First-principles data

Sc2Ag3 in I4/mmm | TASK | density of states within about 0.4 eV of the Fermi level 0.545 states/eV per atom
Ti$_{3}$TaMo$_{8}$ in Immm, $\mathrm{W_{Mo}}$ (next to 4 Mo, 1 Ta and 3 Ti), 1/24 substitution | HSE06 hybrid DFT | density of states within about 0.4 eV of the Fermi level 0.584 states/eV per atom
Ta$_{4}$TiC$_{5}$ in R$\bar{3}$m, $\mathrm{P_{C}}$ (site 2 of 3), 1/20 substitution | GGA-PBEsol | density of states within about 0.4 eV of the Fermi level 0.299 states/eV per atom
LaYNiCu in Amm2, neutral $\mathrm{V_{Y}}$, 24 atoms/cell | r2SCAN+rVV10 | density of states within about 0.4 eV of the Fermi level 0.771 states/eV per atom
B2 RuAl in Pm$\bar{3}$m, $\mathrm{Cd_{Ru}}$, 1/16 substitution | GGA-PBEsol | density of states within about 0.4 eV of the Fermi level 0.696 states/eV per atom
CaMgGa2 in P4/mmm, Pb substituting for Ga, 1 in 16 | HSE06 hybrid DFT | density of states within about 0.4 eV of the Fermi level 0.300 states/eV per atom
MoAl$_{4}$ in Cm, $\mathrm{Cu_{Mo}}$ (10-fold site), 1/6 substitution | r2SCAN meta-GGA | density of states within about 0.4 eV of the Fermi level 0.304 states/eV per atom
MgSc$_{3}$N in Pm$\bar{3}$m, neutral $\mathrm{V_{N}}$, 35 atoms/cell | HISS | density of states within about 0.4 eV of the Fermi level 0.391 states/eV per atom